First-principles data

Compound  Case  Theory  Remark  Ionization energy of occupied level 32, counted from the highest, degenerate levels grouped [eV]
gaseous ZnCl(hfac)  name: chloro(hexafluoroacetylacetonato)zinc  G0W0@ωB97X-D3(BJ)//ωB97X-D3(BJ)  not checked against measurements  38.8